First-principles data

When the Ge_Si-C_Si associate in β-Si3N4 (charge +1, spin 1/2, about C1 symmetry, nucleus: N with 2 Si at 1.73 to 1.74 Å and 1 Ge at 1.82 Å, 2.74 Å from the atom with the most spin) is calculated with HSE06 hybrid DFT, the smallest-magnitude principal value of the ¹⁴N hyperfine tensor is 3.78 MHz, the principal component of A(¹⁴N) with the second-largest magnitude is 3.85 MHz, the ¹⁴N hyperfine A-tensor eigenvalue with the largest absolute value is 17.8 MHz and the core contribution to A_iso(¹⁴N) is -4.48 MHz. When the V_B-O_N associate in zinc-blende BN (charge -1, spin 1/2, about Cs symmetry, nucleus: N with 4 B at 1.56 to 1.59 Å, 2.44 Å from the atom with the most spin, mean of 2 alike) is calculated with HSE06 hybrid DFT, the smallest-magnitude principal value of the ¹⁴N hyperfine tensor is 5.08 MHz, the principal component of A(¹⁴N) with the second-largest magnitude is 5.14 MHz, the ¹⁴N hyperfine A-tensor eigenvalue with the largest absolute value is 12.6 MHz and the core contribution to A_iso(¹⁴N) is -2.27 MHz. When the Zr_Al-Hf_Al associate in aluminum nitride AlN (charge +1, spin 1/2, about C1 symmetry, nucleus: N with 2 Al at 1.85 to 1.87 Å, 1 Hf at 2.04 Å and 1 Zr at 2.08 Å, 2.08 Å from the atom with the most spin) is calculated with HSE06 hybrid DFT, the smallest-magnitude principal value of the ¹⁴N hyperfine tensor is -2.81 MHz, the principal component of A(¹⁴N) with the second-largest magnitude is -3.12 MHz, the ¹⁴N hyperfine A-tensor eigenvalue with the largest absolute value is 4.61 MHz and the core contribution to A_iso(¹⁴N) is -1.21 MHz. When the Mg_Ga-F_N associate in gallium nitride GaN (charge 0, spin 1/2, about C1 symmetry, nucleus: N with 4 Ga at 1.93 to 1.95 Å, 1.95 Å from the atom with the most spin) is calculated with HSE06 hybrid DFT (remark: this charge is never the stable one), the smallest-magnitude principal value of the ¹⁴N hyperfine tensor is 30.2 MHz, the principal component of A(¹⁴N) with the second-largest magnitude is 30.5 MHz, the ¹⁴N hyperfine A-tensor eigenvalue with the largest absolute value is 40.9 MHz and the core contribution to A_iso(¹⁴N) is -2.96 MHz. When the N_O-Ga_In associate in c-In2O3 (charge +3, spin 1, on the In site with 6 O at a mean 2.19 Å, about C1 symmetry, nucleus: N with 1 O at 1.25 Å and 1 Ga at 2.06 Å, part of the defect and with the most spin) is calculated with HSE06 hybrid DFT (remark: the ground state is unsure), the smallest-magnitude principal value of the ¹⁴N hyperfine tensor is -13.7 MHz, the principal component of A(¹⁴N) with the second-largest magnitude is 28.6 MHz, the ¹⁴N hyperfine A-tensor eigenvalue with the largest absolute value is 42.0 MHz and the core contribution to A_iso(¹⁴N) is -31.2 MHz. When the B_Si-Al_Si associate in sinoite (Si2N2O) (charge -1, spin 1/2, about C1 symmetry, nucleus: N with 1 B at 1.62 Å, 1 Si at 1.77 Å and 1 Al at 1.90 Å, with the most spin) is calculated with HSE06 hybrid DFT, the smallest-magnitude principal value of the ¹⁴N hyperfine tensor is -10.8 MHz, the principal component of A(¹⁴N) with the second-largest magnitude is -11.0 MHz, the ¹⁴N hyperfine A-tensor eigenvalue with the largest absolute value is 107 MHz and the core contribution to A_iso(¹⁴N) is -38.8 MHz. We ran HSE06 hybrid DFT on N on O's site next to N on O's site in cubic Y2O3 (Ia-3) (charge +2, spin 1, about C2 symmetry, nucleus: N with 1 N at 1.27 Å and 3 Y at 2.36 to 2.58 Å, part of the defect and with the most spin, mean of 2 alike) and found that its smallest-magnitude principal value of the ¹⁴N hyperfine tensor is -11.5 MHz, its principal component of A(¹⁴N) with the second-largest magnitude is 20.0 MHz, its ¹⁴N hyperfine A-tensor eigenvalue with the largest absolute value is 23.0 MHz and its core contribution to A_iso(¹⁴N) is -21.2 MHz.